Simulation summary

- Fe₄Co₃ (0001) (R-3m), slab thickness = 17.0 Å: HSEsol magnetic moment 2.53 μB per atom
- TiNi8 (I4/mmm): DFT-r2SCAN magnetic moment 0.37 μB per atom
- VSn2, (0001) film, about 7 Å thick, with Pb for the outermost Sn: DFT-r2SCAN magnetic moment 1.06 μB per atom
- Zr2Ti2CrN5 (I4mm): MS-B86bl (remark: not the ground state) magnetic moment 0.25 μB per atom
- V₃S₄ (110) (C2/m), slab thickness = 6.1 Å: PBEsol+SOC (remark: not the ground state) magnetic moment 0.25 μB per atom
- CrWN2 (R3m): DFT-PBEsol (remark: not the ground state) magnetic moment 0.35 μB per atom
- Fe₂Pt₂Ni₃ (100) (C2/m), slab thickness = 8.1 Å: DFT-PBEsol magnetic moment 1.23 μB per atom
- VFe2SnPb2 (Amm2): DFT-PBEsol magnetic moment 0.77 μB per atom
- MoSn₄S₁₀ (C2/m), 2D sheet, 1-layer: HISS magnetic moment 0.13 μB per atom
- Co₄Ni₈Cu (C2/m): DFT-PBEsol magnetic moment 0.89 μB per atom
- FeNiTe (P-3m1): HSE06+D3(BJ) magnetic moment 1.26 μB per atom
- In₂MnHf₂S₆ (C2/m): AM05 magnetic moment 0.45 μB per atom
- Ni5Ge (C2/m), (100) surface, 11.0 Å film: DFT-PBEsol magnetic moment 0.20 μB per atom
- Fe₂Ni₅ (100) (C2/m), slab thickness = 10.0 Å: DFT-PBEsol magnetic moment 1.24 μB per atom
- BaCuCrTe₃ (010) (P2₁/m), slab thickness = 6.3 Å: DFT-PBEsol magnetic moment 0.50 μB per atom
- RhMn₂NiSe₈ (C2/m): DFT-HSE06 (remark: not the ground state) magnetic moment 0.46 μB per atom